{"formula": "zinc-blende GaSb", "sg": "F-43m", "case": "Al on Ga's site, neutral", "xc": "HSE06 (partly with r2SCAN force constants) + T-matrix and Boltzmann transport", "remark": "the same calculation in r2SCAN missed its lab check", "κph (T = 300 K, n_def = 1 × 10¹⁷ cm⁻³) [W/m·K]": 40.8, "kL (300 K, defect conc. 1e18 cm⁻³) [W/m·K]": 40.8, "lattice thermal conductivity at 300 K for a defect concentration of 1 × 10¹⁹ cm⁻³ [W/m·K]": 40.3, "κL at 300 K with 1 × 10²⁰ defects/cm³ [W/m·K]": 36.6, "lattice thermal conductivity κL (300 K, 1e21 defects/cm³) [W/m·K]": 22.5}
{"formula": "3C-CSi", "sg": "F-43m, #216", "case": "substitutional aluminum on the silicon site (AlSi), q = -1, defect density 1×10²⁰ cm⁻³, without phonon-carrier scattering", "xc": "PBEsol (partly with r2SCAN force constants) + T-matrix and Boltzmann transport", "remark": "the same calculation in r2SCAN missed its lab check on dopants that give free carriers; the defect's scattering is probably a little low", "phonon thermal conductivity at 300 K with defect-induced force-constant changes but no mass difference [W/m·K]": 408}
{"formula": "cubic AsB", "case": "substitutional hydrogen on the arsenic site (HAs), neutral, H relaxed off-center, defect concentration 1 × 10²⁰ cm⁻³", "xc": "r2SCAN + T-matrix and Boltzmann transport", "remark": "this method missed its lab check", "κL (300 K, defect mass perturbation only) [W/m·K]": 215, "phonon thermal conductivity at 300 K with defect-induced force-constant changes but no mass difference [W/m·K]": 95.3}
{"formula": "B3 AlP", "case": "substitutional nitrogen on the phosphorus site (NP), neutral, defect concentration 1 × 10²⁰ cm⁻³", "xc": "r2SCAN + T-matrix and Boltzmann transport", "remark": "this method missed its lab check", "κL (300 K, defect mass perturbation only) [W/m·K]": 92.5, "phonon thermal conductivity at 300 K with defect-induced force-constant changes but no mass difference [W/m·K]": 75.3}
{"formula": "α-Al2O3", "sg": "R-3c", "case": "Mg on Al's site, charge -1, no free-carrier scattering, 1e20 defects/cm³, averaged over directions", "xc": "r2SCAN + T-matrix and Boltzmann transport", "remark": "this method missed its lab check on dopants that give free carriers; the defect's scattering is probably a little low", "lattice thermal conductivity at 300 K with a boundary scattering length of 20 nm [W/m·K]": 12.8, "lattice thermal conductivity at 300 K with a boundary scattering length of 100 nm [W/m·K]": 21.6, "lattice thermal conductivity at 300 K with a boundary scattering length of 1000 nm [W/m·K]": 32.2}
{"formula": "zinc-blende AsGa", "case": "substitutional selenium on the arsenic site (SeAs), q = +1, defect density 1×10²⁰ cm⁻³, without phonon-carrier scattering", "xc": "r2SCAN + T-matrix and Boltzmann transport", "remark": "this method missed its lab check on dopants that give free carriers; the defect's scattering is probably a little low", "lattice thermal conductivity at 300 K with a boundary scattering length of 20 nm [W/m·K]": 6.68, "lattice thermal conductivity at 300 K with a boundary scattering length of 100 nm [W/m·K]": 14.9, "lattice thermal conductivity at 300 K with a boundary scattering length of 1000 nm [W/m·K]": 27.8}
{"formula": "diamond cubic Si", "case": "tungsten at an interstitial site (W_i), neutral, defect concentration 1 × 10²⁰ cm⁻³", "xc": "PBEsol (partly with r2SCAN force constants) + T-matrix and Boltzmann transport", "remark": "the same calculation in r2SCAN missed its lab check; from a small supercell, whose images affect the defect strongly", "lattice thermal conductivity at 300 K with a boundary scattering length of 20 nm [W/m·K]": 9.33, "lattice thermal conductivity at 300 K with a boundary scattering length of 100 nm [W/m·K]": 14.6, "lattice thermal conductivity at 300 K with a boundary scattering length of 1000 nm [W/m·K]": 20.3}
{"formula": "zinc-blende InP", "sg": "F-43m, #216", "case": "substitutional gold on the indium site (AuIn), q = -2, defect density 1×10²⁰ cm⁻³, without phonon-carrier scattering", "xc": "HSE06 (partly with r2SCAN force constants) + T-matrix and Boltzmann transport", "remark": "the same calculation in r2SCAN missed its lab check on dopants that give free carriers; the defect's scattering is probably a little low", "phonon thermal conductivity at 300 K with defect-induced force-constant changes but no mass difference [W/m·K]": 31.1}
{"formula": "wurtzite AlN", "case": "lithium at an interstitial site (Li_i), defects of charge +1 at 1×10²⁰ cm⁻³, no scattering by free electrons or holes, mean over crystal directions", "xc": "HSE06 (partly with r2SCAN force constants) + T-matrix and Boltzmann transport", "remark": "the same calculation in r2SCAN missed its lab check on dopants that give free carriers; the defect's scattering is probably a little low", "LTC at 300 K with the defect modelled as massless and altering only the interatomic force constants [W/m·K]": 253}
{"formula": "GaInO4Zn", "sg": "R3m, #160", "case": "substitutional germanium on the zinc site (GeZn), ordered structure, +2 charge state, defect concentration 1×10²⁰ cm⁻³, electron-phonon scattering neglected", "xc": "r2SCAN + T-matrix and Boltzmann transport", "remark": "this method missed its lab check on dopants that give free carriers; the defect's scattering is probably a little low; the real, disordered material conducts heat much less well", "300 K lattice thermal conductivity k⊥c [W/m·K]": 23.0, "κL ∥ c at 300 K [W/m·K]": 16.8}
{"formula": "zinc-blende GeSi", "sg": "F-43m", "case": "Pb on Ge's site, ordered model, neutral, 1e20 defects/cm³", "xc": "r2SCAN + T-matrix and Boltzmann transport", "remark": "this method missed its lab check; the real, disordered material conducts heat much less well", "κL (300 K, defect mass perturbation only) [W/m·K]": 44.3, "phonon thermal conductivity at 300 K with defect-induced force-constant changes but no mass difference [W/m·K]": 97.4}
{"formula": "m-HfO2", "case": "substitutional molybdenum on the hafnium site (MoHf), defects of charge +2 at 1×10²⁰ cm⁻³, no scattering by free electrons or holes, mean over crystal directions", "xc": "PBEsol (partly with r2SCAN force constants) + T-matrix and Boltzmann transport", "remark": "the same calculation in r2SCAN missed its lab check on dopants that give free carriers; the host's anharmonic force constants fit less well than usual", "κL (300 K, defect mass perturbation only) [W/m·K]": 12.7}
{"formula": "bixbyite In2O3", "case": "substitutional tungsten on the indium site (WIn), indium site of C2 point symmetry, charge q = +3, scattering from mobile carriers omitted", "xc": "r2SCAN + T-matrix and Boltzmann transport", "remark": "this method missed its lab check on dopants that give free carriers; the defect's scattering is probably a little low", "κph (T = 300 K, n_def = 1 × 10¹⁷ cm⁻³) [W/m·K]": 13.4, "kL (300 K, defect conc. 1e18 cm⁻³) [W/m·K]": 13.4, "lattice thermal conductivity at 300 K for a defect concentration of 1 × 10¹⁹ cm⁻³ [W/m·K]": 13.0, "κL at 300 K with 1 × 10²⁰ defects/cm³ [W/m·K]": 10.7, "lattice thermal conductivity κL (300 K, 1e21 defects/cm³) [W/m·K]": 6.09}
{"formula": "MgO", "sg": "Fm-3m, #225", "case": "substitutional carbon on the magnesium site (CMg), Q = -2 e, N_unpaired = 2, C shifted off the lattice site (quasi-interstitial with adjacent vacancy), free-carrier scattering omitted, N_defect = 1 x 10^20 cm^-3", "xc": "PBEsol (partly with r2SCAN force constants) + T-matrix and Boltzmann transport", "remark": "the same calculation in r2SCAN missed its lab check on dopants that give free carriers; the defect's scattering is probably a little low; leaves out scattering by the defect's spin or reorientation", "phonon thermal conductivity at 300 K with defect-induced force-constant changes but no mass difference [W/m·K]": 31.0}
{"formula": "bromellite (BeO)", "case": "substitutional fluorine on the oxygen site (FO), +1 charge state, excluding phonon scattering by free carriers, isotropic average", "xc": "HSE06 (partly with r2SCAN force constants) + T-matrix and Boltzmann transport", "remark": "the same calculation in r2SCAN missed its lab check on dopants that give free carriers; the defect's scattering is probably a little low", "κph (T = 300 K, n_def = 1 × 10¹⁷ cm⁻³) [W/m·K]": 382, "kL (300 K, defect conc. 1e18 cm⁻³) [W/m·K]": 380, "lattice thermal conductivity at 300 K for a defect concentration of 1 × 10¹⁹ cm⁻³ [W/m·K]": 360, "κL at 300 K with 1 × 10²⁰ defects/cm³ [W/m·K]": 253, "lattice thermal conductivity κL (300 K, 1e21 defects/cm³) [W/m·K]": 108}
{"formula": "3C-GaP", "case": "substitutional molybdenum on the gallium site (MoGa), defect conc. 1E20/cm3, q = +1, 2 unpaired e⁻, excl. free-carrier scattering", "xc": "PBEsol (partly with r2SCAN force constants) + T-matrix and Boltzmann transport", "remark": "the same calculation in r2SCAN missed its lab check on dopants that give free carriers; leaves out scattering by the defect's spin or reorientation; from a small supercell, whose images affect the defect strongly", "κL (300 K, defect mass perturbation only) [W/m·K]": 75.4}